Q: What does r2SCAN on r2SCAN+rVV10 geometries give for a C atom (in a molecule with no bond to the surface; bonded to 3 H and Si; one of 3 alike) of intact adsorbed SiMe3(OH) on hydroxylated α-cristobalite SiO2(101) (single silanols, 4.9 OH/nm²) (coverage 0.61 × 10¹⁴ cm⁻²)?
A: The ground-state Bader charge of C is -0.73 e, the C Bader charge (core-hole state, incl. hole charge) is -1.40 e, the number of electrons gained by the adsorbate on core-hole formation from Bader analysis, which overestimates the charge transfer is 0.04 and the spread of initial-state C 1s binding-energy shifts over like sites (maximum minus minimum) is 0.09 eV.